formula; case; theory; remark; Bader charge of Si (ground state) [e]
clean (100)-oriented TiN surface; "Si atom (in C4H12NSi; bonded to N and 2 C, and to Ti of the surface) of the adsorbed product of the step SiMe2(NMe2)2 → SiMe2(NMe2)* + NMe2*, surface coverage 0.86 nm⁻²"; r2SCAN on r2SCAN+rVV10 geometries; the product may have lower forms; 1.72